Calculated properties

1. LiBPbO4 [I-4]: r2SCAN meta-GGA (remark: without LO-TO splitting) highest optical phonon frequency at Γ 910 cm⁻¹
2. NiRu2Co [P-6m2]: DFT-LDA D(E) averaged from about 0.2 eV below to about 0.2 eV above E_F 1.155 states/eV per atom, avg. Fermi velocity v_F 3.328 10⁵ m/s, spin polarization ratio near the Fermi energy 7.45 %, largest local magnetic moment (spin contribution) 0.788 Bohr magnetons
3. CdZnTe2 [Pmc2_1]: DFT (PBE) Debye temperature from elastic wave velocities 181.8 K
4. SnPtS4, 2D form, uniaxial strain of +3% parallel to the shortest primitive vector, no Poisson relaxation: GLLB-SC CBM effective mass 0.59 m₀